formula & space group & system & functional & remark & result \\
\hline
pyrochlore In$_{2}$Mn$_{2}$O$_{7}$ & - & neutral O vacancy (2-fold site), 44-atom supercell & DFT-PBE & - & avg. 1NN radial relaxation around the defect (+ outward, − inward) 0.004 Å; largest host-atom relaxation distance 0.229 Å \\
Ga3AlN3P & Cm & - & DFT (LDA) & doubtful: it includes the strain energy of another functional's geometry & formation energy per atom -0.69 eV atom⁻¹ \\
L21 Ni$_{2}$MnSn & - & Sb dopant on a Sn site, Sb doping level: 25% & DFT-PBEsol & - & average DOS within approximately ±0.4 eV of the Fermi level 0.627 states/eV per atom; spin polarization near the Fermi level -24.84 %; total spin moment per cell 15.68 Bohr magnetons; largest single-site spin moment (m$_{max}$) 3.483 Bohr magnetons \\
InGaSe2 & Pm & sheet, 1 layer & rVV10 & - & electron affinity 4.40 eV \\